First-principles data

Task: estimate the r²SCAN result for O on C's site at the C core of the basal 30° Shockley partial in SiC (space group P63mc) (4H polytype, Burgers vector 1/3⟨1-100⟩, line along ⟨11-20⟩, glide plane (0001), core structure: glide set, with its core atoms paired along the line, one defect per 12.3 Å of line).
Answer: distance from O to its nearest atom (in the bulk, charge +2) 2 Å and Löwdin charge of O (in the bulk, charge +2) -0.68 e

Q: What does RPBE ΔSCF on r2SCAN+rVV10 geometries give for a surface Al atom (bonded to 6 Ru and 2 Al, and to F of the adsorbate; 0.1 Å above the adsorbate-free surface's top heavy atom; one of 2 alike) beside intact adsorbed MoF6 on bare (110) face of RuAl (coverage 1.00 × 10¹⁴ cm⁻²) (remark: its lab check passed, but had no case like this; partly dissociated, with a bond stretched by over 18%; at best metastable, as a reacted form is lower)?
A: The core-level Al 2p3/2 binding-energy shift (relative to the substrate's own line) is 0.75 eV.

Task: estimate the rev-vdW-DF2 result for an adlayer of atomic Si on Si-terminated PtSi(011) (axes b < a < c) (1.58 nm² cell) (remark: not checked against measurements; at best metastable in rev-vdW-DF2; lies above a mixture of thinner and denser layers in rev-vdW-DF2).
Answer: mean formation energy per adsorbate (15.2 per nm², against SiH4(g) and H2(g)) -0.09 eV

Q: What does r2SCAN+rVV10 give for a polar o-phase (Pca21) ZrO₂ (011) film with 8 layers of metal ions and vacuum on both sides (polar along c, each face carrying 3 H₂O per 38 Å² surface cell) (remark: not checked against measurements)?
A: The spacing between cation layers 7 and 8 (counted from the polarization's positive face) is 1.821 Å.